Computed values

| formula | system | functional | remark | transition-state energy (relative to the separated reactants) [eV] | shift of the transition-state energy by the inhibitor (inhibited less uninhibited surface, each at its best site) [eV] | reaction energy (from the separated reactants to the adsorbed products) [eV] |
|---|---|---|---|---|---|---|
| methylated amorphous SiO2 (a model of SiOCH), with 2.8 Si-CH3 and 1.4 OH per nm² | reaction O-H* + Ru(PhEt)(Et-chd) → O-Ru(PhEt)(Et-chd·H)* (Ru(PhEt)(Et-chd) = (1-ethyl-1,4-cyclohexadiene)(ethylbenzene)ruthenium) at a full inhibitor layer of acetic acid (bound by AcOH + OH* → C2H3O2* + H2O; 0.7 per nm²), 1.45 nm² cell | r2SCAN+rVV10 | not checked against measurements; one patch of a glass that a learned potential made; the slab may have a lower form | 1.11 | 0.62 | 0.13 |